crystal, symmetry, case, method, remark, result
baddeleyite (ZrO₂), -, "Nb–H complex (Nb_Zr–Hᵢ), charge +1, spin 1/2, about C1 symmetry, nucleus: Zr with 7 O at 2.05 to 2.28 Å, 3.43 Å from the atom with the most spin", PBEsol on HSE06 geometries, not checked against measurements, ⁹¹Zr quadrupole coupling constant C_Q -24.2 MHz
ordered Hf₀.₅Zr₀.₅O₂, "Pc, No. 7", "Sr–Sr complex (Sr_Hf–Sr_Hf), polar orthorhombic phase, Hf and Zr in alternate (001) planes, charge -1, spin 1/2, about C1 symmetry, nucleus: Zr with 7 O at 2.02 to 2.29 Å, 3.99 Å from the atom with the most spin", r2SCAN on HSE06 geometries, this charge is never the stable one, ⁹¹Zr quadrupole coupling constant C_Q 22.9 MHz; N↑ − N↓ in the atom's Voronoi cell 0.010 electrons